Simulation summary

Crystal & System & Method & Remark & net growth per cycle of copper at a deposition temperature of 200 °C [atoms/nm²] \\
\hline
thermal ALD of Cu on Cu(111) from [Cu(Me-amd)]2, then O3 & doses: 10 Pa for 2 s then 100 Pa for 10 s, with 5 s purges, Me-amd: N,N'-dimethylacetamidinate & a mean-field microkinetic model on rev-vdW-DF2 (worse than guessing on published processes) & this model missed its lab check; the growth of metal is probably false, as such processes give oxides; the precursor already loosens a ligand as it lands; the model has no sink for the precursor's carbon, so any that stays limits growth; saturation is unsure, as dense layers rebuild the surface; unlimited, CVD-like growth from an endless supply of gas; not yet steady & 140 \\